Crystal  Symmetry  Case  Theory  Remark  Result
Y8CSe3S4  R-3m  -  r²SCAN  -  DOS within ~0.4 eV of EF 0.335 states/eV per atom
Cr2AlC  R-3m  (11-20) face, 4.2 Å thin film  HSE12s  doubtful: it includes the strain energy of another functional's geometry  surface energy 1.44 J/m^2